{"formula": "gaseous GeF4(OH2)⁺", "case": "doublet, in loosely held pieces, cation of: aquatetrafluorogermanium", "xc": "ωB97X-D3(BJ)", "remark": "DFT may falsely share the charge between the ion's pieces", "Hirshfeld charge q(Ge) [e]": 0.86, "lowest F Hirshfeld atomic charge [e]": -0.14, "highest Hirshfeld charge on any F atom [e]": -0.11, "Hirshfeld spin density on Ge": 0.00, "Hirshfeld spin population ρ_spin of each F": 0.00}
{"formula": "gaseous GeF2Br2⁺", "case": "doublet, cation of: dibromodifluorogermane", "xc": "ωB97X-D3(BJ)", "Hirshfeld charge q(Ge) [e]": 0.68, "Hirshfeld partial charge on each fluorine atom [e]": -0.14, "Hirshfeld partial charge on each bromine atom [e]": 0.30, "Hirshfeld spin density on Ge": 0.01, "Hirshfeld spin population ρ_spin of each F": 0.00, "Hirshfeld spin population ρ_spin of each Br": 0.50}
{"formula": "gaseous GeMe3(OtBu)", "case": "name: (tert-butoxy)trimethylgermane", "xc": "ωB97X-D3(BJ)", "Hirshfeld charge q(Ge) [e]": 0.46, "net Hirshfeld charge of each methyl (CH3) ligand [e]": -0.09, "Hirshfeld partial charge of the tert-butoxo ligand [e]": -0.20}
{"formula": "gaseous GeH(NH2)", "case": "name: amidohydridogermanium", "xc": "ωB97X-D3(BJ)", "Hirshfeld charge q(Ge) [e]": 0.20, "Hirshfeld (stockholder) charge of the terminal H directly attached to the central Ge [e]": -0.11, "Hirshfeld charge on the NH2 ligand [e]": -0.08}
{"formula": "gaseous Ge(NMe2)⁻", "case": "triplet, anion of: (dimethylamido)germanium", "xc": "ωB97X-D3(BJ)", "remark": "a ground state's spin is unsure", "Hirshfeld charge q(Ge) [e]": -0.54, "NMe₂ fragment Hirshfeld charge [e]": -0.46, "Hirshfeld spin density on Ge": 1.72, "Hirshfeld α − β electron population of the N(CH₃)₂ fragment": 0.28}
{"formula": "gaseous GeOI2", "case": "name: diiodooxogermanium", "xc": "ωB97X-D3(BJ)", "Hirshfeld charge q(Ge) [e]": 0.42, "Hirshfeld charge q(O) [e]": -0.43, "Hirshfeld partial charge on each iodine atom [e]": 0.00}
{"formula": "gaseous GeH2(SiH3)⁻", "case": "singlet, anion of: dihydrido(silyl)germanium", "xc": "ωB97X-D3(BJ)", "Hirshfeld charge q(Ge) [e]": -0.36, "Hirshfeld net atomic charge of each hydrogen atom bonded only to the central germanium atom [e]": -0.14, "silyl group charge (Hirshfeld) [e]": -0.35}
{"formula": "gaseous GeCl3(NEtMe)⁺", "case": "doublet, cation of: trichloro(ethylmethylamino)germane", "xc": "ωB97X-D3(BJ)", "remark": "the ion is at best metastable", "Hirshfeld charge q(Ge) [e]": 0.50, "Hirshfeld partial charge on each chlorine atom [e]": -0.03, "Hirshfeld group charge of the methylethylamido (NMeEt) ligand [e]": 0.57, "Hirshfeld spin density on Ge": 0.03, "Hirshfeld spin population ρ_spin of each Cl": 0.02, "NEtMe spin population (Hirshfeld)": 0.95}
{"formula": "gaseous GeH3(SiMe3)", "case": "name: (trimethylsilyl)germane", "xc": "ωB97X-D3(BJ)", "Hirshfeld charge q(Ge) [e]": 0.14, "Hirshfeld net atomic charge of each hydrogen atom bonded only to the central germanium atom [e]": -0.07, "Hirshfeld charge on the trimethylsilyl ligand [e]": 0.07}
{"formula": "gaseous Ge(OH)(OtBu)⁺", "case": "doublet, cation of: (tert-butoxo)(hydroxo)germanium", "xc": "ωB97X-D3(BJ)", "Hirshfeld charge q(Ge) [e]": 0.79, "net Hirshfeld charge of the hydroxide ligand [e]": 0.01, "Hirshfeld partial charge of the tert-butoxo ligand [e]": 0.21, "Hirshfeld spin density on Ge": 0.52, "Hirshfeld spin population of the OH ligand": 0.18, "Hirshfeld ρ_spin(OtBu)": 0.31}
{"formula": "gaseous GeBr3⁻", "case": "singlet, anion of: tribromogermyl radical", "xc": "ωB97X-D3(BJ)", "Hirshfeld charge q(Ge) [e]": 0.05, "Hirshfeld partial charge on each bromine atom [e]": -0.35}
{"formula": "gaseous GeMe2(NMe2)⁻", "case": "singlet, anion of: (dimethylamido)dimethylgermanium", "xc": "ωB97X-D3(BJ)", "Hirshfeld charge q(Ge) [e]": -0.06, "least positive Hirshfeld (stockholder) charge on one coordinated methyl group [e]": -0.28, "most positive net charge on a single CH3 ligand from Hirshfeld population analysis [e]": -0.27, "NMe₂ fragment Hirshfeld charge [e]": -0.39}
{"formula": "gaseous GeF4(NHMe2)", "case": "name: (dimethylamine)tetrafluorogermanium", "xc": "ωB97X-D3(BJ)", "Hirshfeld charge q(Ge) [e]": 0.63, "lowest F Hirshfeld atomic charge [e]": -0.26, "highest Hirshfeld charge on any F atom [e]": -0.23, "Hirshfeld charge on the dimethylamine ligand [e]": 0.33}
{"formula": "gaseous GeCl(NH2)⁻", "case": "doublet, anion of: amidochlorogermanium", "xc": "ωB97X-D3(BJ)", "Hirshfeld charge q(Ge) [e]": -0.24, "Hirshfeld charge q(Cl) [e]": -0.47, "Hirshfeld charge on the NH2 ligand [e]": -0.30, "Hirshfeld spin density on Ge": 0.87, "Hirshfeld spin density on Cl": 0.06, "sum of Hirshfeld atomic spin populations over the amido ligand": 0.07}
{"formula": "gaseous GeF(NH2)2⁻", "case": "singlet, anion of: diamidofluorogermanium", "xc": "ωB97X-D3(BJ)", "Hirshfeld charge q(Ge) [e]": -0.01, "Hirshfeld charge q(F) [e]": -0.40, "net Hirshfeld charge per NH₂ group [e]": -0.30}
{"formula": "gaseous GeMe2(tBu)⁺", "case": "singlet, cation of: (tert-butyl)dimethylgermanium", "xc": "ωB97X-D3(BJ)", "Hirshfeld charge q(Ge) [e]": 0.68, "net Hirshfeld charge of each methyl (CH3) ligand [e]": 0.07, "Hirshfeld charge of the tBu ligand [e]": 0.18}
{"formula": "gaseous GeMe(OMe)⁻", "case": "doublet, anion of: methoxo(methyl)germanium", "xc": "ωB97X-D3(BJ)", "Hirshfeld charge q(Ge) [e]": -0.28, "sum of Hirshfeld atomic charges over the CH3 ligand [e]": -0.30, "Hirshfeld fragment charge of CH3O [e]": -0.42, "Hirshfeld spin density on Ge": 0.82, "Hirshfeld spin population on the methyl ligand": 0.09, "Hirshfeld spin population on the methoxy ligand": 0.10}
{"formula": "gaseous GeBr2I2⁻", "case": "doublet, anion of: dibromodiiodogermane", "xc": "ωB97X-D3(BJ)", "Hirshfeld charge q(Ge) [e]": 0.14, "Hirshfeld partial charge on each bromine atom [e]": -0.26, "Hirshfeld partial charge on each iodine atom [e]": -0.31, "Hirshfeld spin density on Ge": 0.23, "Hirshfeld spin population ρ_spin of each Br": 0.08, "Hirshfeld spin population ρ_spin of each I": 0.30}
{"formula": "gaseous GeMe3(NC4H8)⁺", "case": "doublet, cation of: trimethyl(pyrrolidino)germane", "xc": "ωB97X-D3(BJ)", "Hirshfeld charge q(Ge) [e]": 0.49, "net Hirshfeld charge of each methyl (CH3) ligand [e]": 0.00, "Hirshfeld charge on the pyrrolidino ligand [e]": 0.51, "Hirshfeld spin density on Ge": 0.02, "Hirshfeld N_α − N_β for each methyl ligand": 0.01, "Hirshfeld spin population on the pyrrolidino ligand": 0.95}
{"formula": "gaseous GeH2(C2H4)⁻", "case": "doublet, rearranged, anion of: (ethylene)dihydridogermanium", "xc": "ωB97X-D3(BJ)", "Hirshfeld charge q(Ge) [e]": -0.28, "Hirshfeld spin density on Ge": 0.20}
{"formula": "gaseous GeCl2(OH)⁺", "case": "singlet, cation of: dichloro(hydroxo)germanium", "xc": "ωB97X-D3(BJ)", "Hirshfeld charge q(Ge) [e]": 0.77, "Hirshfeld partial charge on each chlorine atom [e]": 0.10, "net Hirshfeld charge of the hydroxide ligand [e]": 0.02}
{"formula": "gaseous Ge(SiH3)2⁻", "case": "doublet, anion of: bis(silyl)germanium", "xc": "ωB97X-D3(BJ)", "Hirshfeld charge q(Ge) [e]": -0.38, "Hirshfeld charge on each silyl ligand [e]": -0.31, "Hirshfeld spin density on Ge": 0.74, "Hirshfeld spin population on each silyl ligand": 0.13}
{"formula": "gaseous GeH3(iBu)", "case": "name: isobutylgermane", "xc": "ωB97X-D3(BJ)", "Hirshfeld charge q(Ge) [e]": 0.27, "Hirshfeld net atomic charge of each hydrogen atom bonded only to the central germanium atom [e]": -0.07, "Hirshfeld charge on the isobutyl ligand [e]": -0.06}
{"formula": "gaseous GeOF2", "case": "name: difluorooxogermanium", "xc": "ωB97X-D3(BJ)", "Hirshfeld charge q(Ge) [e]": 0.79, "Hirshfeld charge q(O) [e]": -0.40, "Hirshfeld partial charge on each fluorine atom [e]": -0.19}
{"formula": "gaseous Ge(OH)(OtBu)", "case": "name: (tert-butoxo)(hydroxo)germanium", "xc": "ωB97X-D3(BJ)", "Hirshfeld charge q(Ge) [e]": 0.37, "net Hirshfeld charge of the hydroxide ligand [e]": -0.19, "Hirshfeld partial charge of the tert-butoxo ligand [e]": -0.18}
{"formula": "gaseous GeBr2", "case": "name: dibromogermylene", "xc": "ωB97X-D3(BJ)", "Hirshfeld charge q(Ge) [e]": 0.33, "Hirshfeld partial charge on each bromine atom [e]": -0.17}
{"formula": "gaseous Ge(SiCl3)Cl3⁻", "case": "doublet, anion of: trichloro(trichlorosilyl)germane", "xc": "ωB97X-D3(BJ)", "Hirshfeld charge q(Ge) [e]": 0.13, "Hirshfeld charge on the trichlorosilyl ligand [e]": -0.24, "minimum Hirshfeld atomic charge among terminal Cl atoms on the central Ge [e]": -0.33, "maximum partial charge (Hirshfeld) of any monatomic Cl ligand on the central Ge [e]": -0.24, "Hirshfeld spin density on Ge": 0.46, "Hirshfeld spin population on the trichlorosilyl ligand": 0.07}
{"formula": "gaseous Ge(NMe2)", "case": "name: (dimethylamido)germanium", "xc": "ωB97X-D3(BJ)", "Hirshfeld charge q(Ge) [e]": 0.10, "NMe₂ fragment Hirshfeld charge [e]": -0.10, "Hirshfeld spin density on Ge": 0.89, "Hirshfeld α − β electron population of the N(CH₃)₂ fragment": 0.11}
{"formula": "gaseous Ge(SH)4⁺", "case": "doublet, cation of: tetrakis(sulfanyl)germane", "xc": "ωB97X-D3(BJ)", "Hirshfeld charge q(Ge) [e]": 0.35, "least positive Hirshfeld charge on one sulfanyl ligand [e]": 0.09, "most positive Hirshfeld charge on one sulfanyl ligand [e]": 0.23, "Hirshfeld spin density on Ge": 0.01, "lowest Hirshfeld spin population on one sulfanyl ligand": 0.00, "highest Hirshfeld spin population on one sulfanyl ligand": 0.50}
{"formula": "gaseous GeMe2Br2", "case": "name: dibromodimethylgermane", "xc": "ωB97X-D3(BJ)", "Hirshfeld charge q(Ge) [e]": 0.38, "net Hirshfeld charge of each methyl (CH3) ligand [e]": -0.04, "Hirshfeld partial charge on each bromine atom [e]": -0.15}
{"formula": "gaseous GeCl2I2", "case": "name: dichlorodiiodogermane", "xc": "ωB97X-D3(BJ)", "Hirshfeld charge q(Ge) [e]": 0.31, "Hirshfeld partial charge on each chlorine atom [e]": -0.12, "Hirshfeld partial charge on each iodine atom [e]": -0.03}
{"formula": "gaseous GeF(OH)⁻", "case": "doublet, anion of: fluoro(hydroxo)germanium", "xc": "ωB97X-D3(BJ)", "Hirshfeld charge q(Ge) [e]": -0.28, "Hirshfeld charge q(F) [e]": -0.38, "net Hirshfeld charge of the hydroxide ligand [e]": -0.34, "Hirshfeld spin density on Ge": 0.88, "Hirshfeld spin density on F": 0.04, "Hirshfeld spin population of the OH ligand": 0.08}